Simulation summary

CrTaO4 (Pmn21, no. 31), (100) slab, 4.5 Å film by DFT-PBEsol → largest spin moment on one atom 2.309 μB